First-principles data

Within rev-vdW-DF2, CH3C(CH)NCHC(ads) → CH3C(CH)N(ads) + CHC(ads) on CoSi2(111) with Si termination (remark: this method missed its lab check) is found to have a forward activation barrier from the adsorbed reactant of 1.45 eV.